| Formula | Space group | Case | Method | Result |
|---|---|---|---|---|
| Ni7Cd2B7 | Cmcm | compare: mixture | LDA | band gap calculated within the local density approximation 0.00 eV |
| orthorhombic CsNa2PO4 | #63 | - | HSE | computed smallest direct band-gap energy Eg,dir 5.55 eV |
| WTeO6 | R-3 | - | r²SCAN+D4 | density ρ 7.07 g/cm3; energy relative to the most stable decomposition products 21 meV atom⁻¹ |
| rhombohedral Nb2CCl2 | #166 | - | optB86b-vdW | net magnetization 0.00 μB per atom |
| rhombohedral CaPb2I6 | #166 | (0001) surface plane | rev-vdW-DF2 | valence band maximum below the vacuum level 6.45 eV |
| cubic La2RhIr | #225 | no spin | r²SCAN+rVV10 | formation energy -0.64 eV/atom |
| Hf2N | P-3m1 | - | r²SCAN | formation energy -1.36 eV/atom |
| hexagonal TlCl3 | #190 | (11-22) surface plane | r²SCAN+rVV10 | surface energy per unit area 0.24 J/m² |
| PaSi | Cmcm | (111) surface | r²SCAN | surface energy per unit area 1.42 J/m² |
| orthorhombic BeCN2 | #36 | - | r²SCAN+rVV10 | formation energy -0.61 eV/atom |
| ReO3Br | Pmn21 | - | r²SCAN+rVV10 | formation energy -1.28 eV/atom |
| rhombohedral LiScS2 | #166 | (0001) surface plane | r²SCAN | valence band maximum below the vacuum level 4.42 eV |
| tetragonal LaCoGe | #129 | (1 0 0) surface plane | RPBE | H adsorption energy (RPBE) -0.50 eV; N adsorption energy (RPBE) -0.90 eV; RPBE adsorption energy difference E_ads(H) − E_ads(N) 0.41 eV |
| Na4Lu3ScO8 | C2 | - | HSE | computed band gap 5.90 eV |
| hexagonal Pd2P | #189 | (20-21) surface plane | r²SCAN | surface energy per unit area 0.78 J/m² |
| Si: the Si(001) surface with 1 B, 2 Cl and 2 H added, structure c315ea | - | - | PBEsol | total energy change from the initial state 0.50 eV |